Simulation summary

CH2CHCH(CH2)O(ads) → CH2CHCHCH2(ads) + O(ads) on the Rh(100) surface was studied in harmonic transition-state theory on r2SCAN+rVV10//rev-vdW-DF2 (remark: the same calculation in rev-vdW-DF2 missed its lab check on barriers), where its log₁₀ of the forward rate constant kf (s⁻¹) at 200 °C equals 6.1, its log₁₀ of the forward rate constant kf (s⁻¹) at 300 °C equals 7.4, its log₁₀ of the forward rate constant kf (s⁻¹) at 400 °C equals 8.4 and its log10(k_rev/s⁻¹) at 300 °C, per site at unit coverages equals -1.8.